| formula | space group | system | functional | remark | result | experimental value |
|---|---|---|---|---|---|---|
| AlGa2N2P | Imm2 | - | MACE-MPA-0 (machine-learned potential) | - | Hill-averaged shear modulus GH 51.60 GPa; aggregate Young's modulus Y (VRH) 133.5 GPa; νH 0.294; empirically predicted hardness HV 7.791 GPa; vL (polycrystal) 6.315 km s⁻¹; polycrystalline transverse sound velocity 3.412 km s⁻¹ | - |
| NaCdSi | P4/nmm | - | r2SCAN meta-GGA | - | mass density 3.960 g/cm^3; avg. NN distance rNN 2.866 Å; unit cell dimension a 4.268 Å; lattice parameter c 7.528 Å; ⟨d⟩ from the Cd site to its 4 NNs 2.760 Å | - |
| plutonium | I4/mmm | - | PBEsol+SOC | - | calculated band-gap energy 0.00 eV | Pu (γ, orthorhombic, Fddd): band gap = 0 eV (metallic, no gap) |
| HfPtS4 | I41md | - | DFT (PBEsol) | - | lowest Γ-point phonon frequency excluding acoustic modes (imaginary reported as negative) -87.05 cm^-1 | - |
| RhIr2Te8 | P-1 | - | PET-OMAD-S (machine-learned potential) | - | bulk modulus B 76 GPa | - |
| Ba2Cu2Cr2TeS5 | Pm | - | DFT (PBEsol) | - | ΔHf -0.98 eV atom⁻¹ | - |
| hexagonal-diamond Ge | P63/mmc | +1.5% biaxial strain in the (11-20) plane | HSE12s | - | calculated smallest valence-to-conduction band gap at the same k-point 0.392 eV | - |
| Zn2MgO3 | P-3m1 | (0001) biaxial strain, ε∥ = +1.6%, ε⊥ = 0 | DFT (PBEsol) | - | strain energy Es 5.949 meV/atom; average in-plane normal stress (+ tensile, − compressive) 6.289 GPa | - |
| InB5P3As3 | Cm | [100], [010] shear strain component = +3% | SevenNet-0 (machine-learned potential) | - | strain energy Es 1.622 meV/atom; shearing stress 1.193 GPa | - |
| Mo2ZrSe8 | P-3m1 | - | HSE06+D3(BJ) | - | ΔHf -0.24 eV atom⁻¹ | - |
| C8H12O4 | P-1 | under 6 GPa | HSE06+D3(BJ) | - | lowest Γ-point phonon frequency excluding acoustic modes (imaginary reported as negative) 101.8 cm^-1 | - |
| magnesium titanium trioxide | P4mm | - | r2SCAN+rVV10 | doubtful | electron effective mass 1.01 m₀ | - |
| Sn2Cd3SeTe4 | R3m | - | PET-OMat-S (machine-learned potential) | - | average volume per atom 29.3 Å^3/atom | - |
| Cu5Ta3 | P4/mmm | - | EAM (force field) | - | average volume per atom 13.6 Å^3/atom | - |
| LaPtPb2Si | I4mm | +1.2% uniaxial strain along [110] | r2SCAN meta-GGA | - | mean transverse strain ε_trans -0.403 % | - |
| NaGaTe2 | P-4m2 | -0.5% biaxial strain in the (001) plane | HSE06 hybrid DFT | - | absorption edge at α = 10 μm⁻¹ 3.047 eV; optical reflectivity at a wavelength of 589 nm 20.45 %; real refractive index (589 nm) 2.639; extinction coefficient κ (λ = 589 nm) 0.165; real refractive index (193 nm) 2.137; extinction coefficient κ (λ = 193 nm) 1.957 | - |
| Nb2SbO7F | Cmmm | (001) biaxial strain, ε∥ = +3%, ε⊥ = 0 | mBJ | - | calculated smallest valence-to-conduction band gap at the same k-point 2.692 eV | - |
| ordered Sb2S1.5SeTe0.5 | P3m1 | -0.75% [1-100] uniaxial strain | r2SCAN+D3(BJ) | - | average volume per atom 26.7 Å^3/atom | - |
| Hf3ZrSe8 | Pmmm | - | DFT (PBEsol) | doubtful: it relaxed to a cell whose proportions differ from the given one's by over 8% | calculated band-gap energy 0.00 eV | - |
| AlScSi2 | P-3m1 | - | N12 | - | average volume per atom 16.6 Å^3/atom | - |
| Sn2InAu8 | C2/m | (001) in-plane biaxial strain of -2.25% | mBEEF | - | electronic density of states near the Fermi level (within about 0.4 eV) 0.330 states/eV per atom | - |
| WMnC2 | P63/mmc | - | HSE06 hybrid DFT | doubtful: it includes the strain energy of another functional's geometry | ΔHf 0.51 eV atom⁻¹ | - |
| carborundum | P3m1 | (11-20) in-plane biaxial strain of -1% | HSE06 hybrid DFT | - | calculated band-gap energy 2.52 eV | unstrained SiC (6H): band gap = 3.0 eV (indirect, approximate) |
| ordered Si0.5Ge0.3Sn0.2 | Cm | +0.75% [001] uniaxial strain | SevenNet-0 (machine-learned potential) | - | average volume per atom 24.0 Å^3/atom | - |
| NbBi2CaO6 | R3 | - | HSE06 hybrid DFT | - | calculated band-gap energy 0.00 eV | - |
| Hf3MnPd12 | P4/mmm | +3% shear strain between [001] and [110] | HISS | - | electronic density of states near the Fermi level (within about 0.4 eV) 0.169 states/eV per atom; spin polarization P close to the Fermi level 0.56 % | - |
| Hf2VS6 | R-3 | at 1 GPa | vdW-DF2 | - | magnetization M 0.12 μB per atom | - |
| Ni4LiSb2 | R-3m | - | MACE-MPA-0 (machine-learned potential) | - | ΔHf -0.20 eV atom⁻¹ | - |
| AsSF | P21 | - | rVV10 | - | ΔHf -1.07 eV atom⁻¹ | - |
| 2H-CuYO2 | - | (0001) biaxial strain, ε∥ = -4.5%, ε⊥ = 0 | evGW0@r2SCAN | - | absorption edge at α = 10 μm⁻¹ 4.430 eV; optical reflectivity at a wavelength of 589 nm 12.71 %; real refractive index (589 nm) 2.108; extinction coefficient κ (λ = 589 nm) 0.000; real refractive index (193 nm) 1.727; extinction coefficient κ (λ = 193 nm) 0.622 | - |
| ordered MgTiIrIn0.5Al0.5 | P-4m2 | (001) in-plane biaxial strain of +0.5% | HSE06 hybrid DFT | - | calculated smallest valence-to-conduction band gap at the same k-point 1.569 eV; median energy of optical transitions 3.498 eV; strain energy Es 0.280 meV/atom; average in-plane normal stress (+ tensile, − compressive) 0.722 GPa | - |
| Pd5Fe3 | P4/mmm | -2.4% [100] uniaxial strain | PET-OMat-S (machine-learned potential) | - | average volume per atom 14.0 Å^3/atom | - |